{"compound": "fcc Pt", "system": "diffusion of platinum-site indium via platinum vacancies, path: the lowest for long-range travel", "method": "RPBE", "remark": "the same calculation in PBEsol missed its lab check", "activation volume for migration (positive when the barrier increases with pressure) [Å3]": 2.8, "rate of change of the diffusion barrier with equibiaxial tensile strain in the (111) plane, lowest value over orientations [meV/%]": -59, "biaxial strain sensitivity of the activation energy for migration, (111) plane, tension positive, signed maximum over orientations [meV/%]": -1, "lowest (signed) strain coefficient of the migration energy among orientations, under uniaxial tension along [100] [meV/%]": -87, "maximum strain derivative of the migration barrier over orientations, uniaxial stress along [100] (tensile strain positive) [meV/%]": 45}
{"compound": "wurtzite BeO", "space_group": "P63mc", "system": "migration of the platinum interstitial, path: the lowest for long-range travel within one plane, charge 0", "method": "r2SCAN", "remark": "a rival form or path lies close; not checked against measurements", "activation volume for migration (positive when the barrier increases with pressure) [Å3]": -0.5, "biaxial strain sensitivity of the activation energy for migration, (001) plane, tension positive [meV/%]": 83, "lowest (signed) strain coefficient of the migration energy among orientations, under uniaxial tension along [100] [meV/%]": 9, "maximum strain derivative of the migration barrier over orientations, uniaxial stress along [100] (tensile strain positive) [meV/%]": 50}
{"compound": "hafnon (HfSiO4)", "system": "migration of the bromine interstitial, path: the lowest for long-range travel along one line, charge +1", "method": "r2SCAN", "remark": "a rival form or path lies close; not checked against measurements", "activation volume for migration (positive when the barrier increases with pressure) [Å3]": 3.5, "biaxial strain sensitivity of the activation energy for migration, (001) plane, tension positive [meV/%]": -131, "lowest (signed) strain coefficient of the migration energy among orientations, under uniaxial tension along [100] [meV/%]": -197, "maximum strain derivative of the migration barrier over orientations, uniaxial stress along [100] (tensile strain positive) [meV/%]": 72}
{"compound": "rhombohedral LaAlO3", "space_group": "R-3c", "system": "migration of the fluorine interstitial, path: the lowest for long-range travel within one plane, charge +1", "method": "r2SCAN", "remark": "rough, as the host's stress is far from linear; depends on the cell's size; a rival form or path lies close; not checked against measurements", "activation volume for migration (positive when the barrier increases with pressure) [Å3]": 1.9, "biaxial strain sensitivity of the activation energy for migration, (001) plane, tension positive [meV/%]": 19, "lowest (signed) strain coefficient of the migration energy among orientations, under uniaxial tension along [100] [meV/%]": -75, "maximum strain derivative of the migration barrier over orientations, uniaxial stress along [100] (tensile strain positive) [meV/%]": 49}
{"compound": "c-BN", "system": "migration of the sulfur interstitial, path: the lowest for long-range travel, charge +2", "method": "r2SCAN", "remark": "a change of spin could lower the barrier; a rival form or path lies close; not checked against measurements", "activation volume for migration (positive when the barrier increases with pressure) [Å3]": -0.6, "rate of change of the diffusion barrier with equibiaxial tensile strain in the (001) plane, lowest value over orientations [meV/%]": -186, "biaxial strain sensitivity of the activation energy for migration, (001) plane, tension positive, signed maximum over orientations [meV/%]": 143, "lowest (signed) strain coefficient of the migration energy among orientations, under uniaxial tension along [110] [meV/%]": -105, "maximum strain derivative of the migration barrier over orientations, uniaxial stress along [110] (tensile strain positive) [meV/%]": 85}
{"compound": "θ-Al2O3", "system": "migration of the gold interstitial, path: the lowest for long-range travel along one line, charge +1", "method": "r2SCAN", "remark": "a rival form or path lies close; not checked against measurements", "activation volume for migration (positive when the barrier increases with pressure) [Å3]": 1.1, "biaxial strain sensitivity of the activation energy for migration, (001) plane, tension positive [meV/%]": -11, "strain coefficient of the migration energy under uniaxial tension along [100] [meV/%]": 34}
{"compound": "hcp Ti", "system": "diffusion of titanium-site palladium via titanium vacancies, path: the lowest for long-range travel within one plane", "method": "RPBE", "remark": "a rival form or path lies close; the same calculation in PBEsol missed its lab check", "activation volume for migration (positive when the barrier increases with pressure) [Å3]": 1.9, "biaxial strain sensitivity of the activation energy for migration, (001) plane, tension positive [meV/%]": -17, "lowest (signed) strain coefficient of the migration energy among orientations, under uniaxial tension along [100] [meV/%]": -29, "maximum strain derivative of the migration barrier over orientations, uniaxial stress along [100] (tensile strain positive) [meV/%]": 43}
{"compound": "zinc-blende GaP", "space_group": "F-43m", "system": "Sb migration by the interstitial mechanism, path: the lowest for long-range travel, charge +1", "method": "PBEsol", "remark": "a rival form or path lies close; not checked against measurements", "activation volume for migration (positive when the barrier increases with pressure) [Å3]": -4.2, "rate of change of the diffusion barrier with equibiaxial tensile strain in the (001) plane, lowest value over orientations [meV/%]": 5, "biaxial strain sensitivity of the activation energy for migration, (001) plane, tension positive, signed maximum over orientations [meV/%]": 35, "lowest (signed) strain coefficient of the migration energy among orientations, under uniaxial tension along [110] [meV/%]": -77, "maximum strain derivative of the migration barrier over orientations, uniaxial stress along [110] (tensile strain positive) [meV/%]": 81}